With SevenNet-l3i5 (machine-learned potential), we obtain for orthorhombic NiPt2Co in Pmmm a volume of 13.4 Å³ per atom.